Calculated properties

BaMgO₂ (Pnma), (001)-oriented surface, 6.0 Å slab; r²SCAN; conduction band minimum below the vacuum level 1.74 eV